Calculated properties

formula  symmetry  case  theory  remark  result
beta-Ga2O3  C2/m  Be on Ga's site next to Zn on Ga's site, in its lowest form at each charge  DD-r²SCAN  the supercell may bias an open shell's anisotropy; not checked against measurements  biaxial strain coefficient of the formation energy ((001) plane, tensile strain positive) in charge state -1, Fermi energy at the valence-band maximum 53 meV/%; ∂E_form/∂ε for [100] uniaxial loading with free lateral relaxation, tensile strain positive, charge -1, Fermi energy at the VBM 1 meV/%
ordered Hf0.5Zr0.5O2  Pc  complex formed by a Sr dopant on a Hf site and a Ti dopant on a Hf site, ordered phase of the alloy, minimum-energy defect configuration at each q  DD-r²SCAN  the pair may not be bound; the supercell may bias an open shell's anisotropy; not checked against measurements  biaxial strain coefficient of the formation energy ((001) plane, tensile strain positive) in charge state -3, Fermi energy at the valence-band maximum -257 meV/%; ∂E_form/∂ε for [100] uniaxial loading with free lateral relaxation, tensile strain positive, charge -3, Fermi energy at the VBM -29 meV/%
low quartz (silicon(IV) oxide)  -  complex formed by a Ga dopant on a Si site and a H interstitial defect, lowest-energy configuration for each charge state  DFT-HSE06  the supercell may bias an open shell's anisotropy; not checked against measurements  biaxial strain coefficient of the formation energy ((001) plane, tensile strain positive) in charge state +1, Fermi energy at the valence-band maximum -41 meV/%; strain derivative of the defect formation energy for uniaxial stress along [100] (tensile strain positive), charge state +1, EF at the VBM, minimum over defect orientations -35 meV/%; strain coefficient of the formation energy (tension positive) for uniaxial loading along [100] with free lateral relaxation, most positive over orientations, charge +1, Fermi level at EV 1 meV/%